Calculated properties

Q: What does HSE06 hybrid DFT give for Ni on La's site in hexagonal La2O3 (space group P-3m1) (charge -2, spin 1/2, about C1 symmetry)?
A: The total spin population on the La atoms is -0.01 electrons, the total spin population on the Ni atoms is 0.97 electrons and the total spin population on the O atoms is 0.05 electrons.